Computed values

adsorbed Fe cluster of size n = 3 on Mo(110), lowest-energy flat-lying configuration by r²SCAN+rVV10 -> r_min(Fe-Fe) within the cluster 2.52 Å, nearest-neighbor distance to a surface Mo atom 2.40 Å, net Bader charge of the cluster -0.12 e, net Hirshfeld spin moment of the cluster 9.3 Bohr magnetons, binding energy of the cluster to the surface, relative to the free cluster in the same frozen geometry (positive if bound) 9.63 eV
Fe_4 cluster on monolayer WS2, lowest-energy non-flat-lying structure by r²SCAN+rVV10 -> r_min(Fe-Fe) within the cluster 2.30 Å, nearest-neighbor distance to a surface S atom 2.14 Å, net Bader charge of the cluster 1.37 e, net Hirshfeld spin moment of the cluster 10.4 Bohr magnetons, binding energy of the cluster to the surface, relative to the free cluster in the same frozen geometry (positive if bound) 2.79 eV
Fe_2/(2×1)-O/W(110) (θ_O = 0.5 ML, O at 3-fold hollow sites), lowest-energy configuration found, surface reaction allowed by r²SCAN+rVV10 (remark: it reacts with the surface, and a lower structure may well be missing) -> r_min(Fe-Fe) within the cluster 2.59 Å, nearest-neighbor distance to a surface O atom 2.19 Å, net Bader charge of the cluster 0.51 e, net Hirshfeld spin moment of the cluster 6.2 Bohr magnetons, binding energy of the cluster to the surface, relative to the free cluster in the same frozen geometry (positive if bound) 5.88 eV
a 5-atom Fe cluster on bare MgO(100), lowest heaped or upright form by r²SCAN+rVV10 -> r_min(Fe-Fe) within the cluster 2.28 Å, nearest-neighbor distance to a surface O atom 2.08 Å, net Bader charge of the cluster -0.19 e, net Hirshfeld spin moment of the cluster 15.6 Bohr magnetons, binding energy of the cluster to the surface, relative to the free cluster in the same frozen geometry (positive if bound) 3.50 eV